DFT results

a Si dangling bond (backed by two N and one O) near the interface of Si4O5N2 on Si(001), 4.1 Å into the amorphous Si4O5N2 from interface 1, total charge 0, reaction: Si-Cl + H2O → Si-OH + HCl by r²SCAN + harmonic transition-state theory (remark: one path at one site in one model; an end point may not be fully relaxed; only H's modes are counted, with one too many at the saddle; no tunnelling; not checked against measurements) -> kinetic isotope effect on the reverse rate, hydrogen over deuterium (at 125 °C) 0.7, kinetic isotope effect on the reverse rate, hydrogen over deuterium (at 400 °C) 0.9
an O vacancy near the interface of amorphous HfO2 on amorphous Al2O3, 0.9 Å into the amorphous HfO2 from interface 1, total charge +2, reaction: H in the O vacancy + H on a nearby anion → the vacancy + H2 by r²SCAN + harmonic transition-state theory (remark: one path at one site in one model; may include a change elsewhere in the stack; the products have a lower arrangement; only H's modes are counted, with one too many at the saddle; no tunnelling; not checked against measurements) -> kinetic isotope effect on the reverse rate, hydrogen over deuterium (at 125 °C) 1.4, kinetic isotope effect on the reverse rate, hydrogen over deuterium (at 400 °C) 1.3
Si dangling bond with two Si and one O back bonds near the Si(001)/HfSiO4 interface, 0.6 Å into the Si from interface 2, the lower (001) face of Si against HfSiO4, total charge +1, reaction: Si-H + H on an anion → bare Si + H2 by r²SCAN + harmonic transition-state theory (remark: one path at one site in one model; only H's modes are counted; no tunnelling; the same calculation in HSE06 missed its lab check) -> kinetic isotope effect on the reverse rate, hydrogen over deuterium (at 125 °C) 1.5, kinetic isotope effect on the reverse rate, hydrogen over deuterium (at 400 °C) 1.6
silicon dangling bond with back bonds to two oxygen atoms and one silicon atom near the interface of SiO2 with Si0.75Ge0.25(110) strained to match the silicon lattice, 1.4 Å into the amorphous SiO2 from interface 1, total charge +1, reaction: Si-H → bare Si + H in a nearby bond by r²SCAN + harmonic transition-state theory (remark: one path at one site in one model; only H's modes are counted; no tunnelling; the same calculation in HSE06 missed its lab check) -> kinetic isotope effect on the reverse rate, hydrogen over deuterium (at 125 °C) 2.1, kinetic isotope effect on the reverse rate, hydrogen over deuterium (at 400 °C) 1.7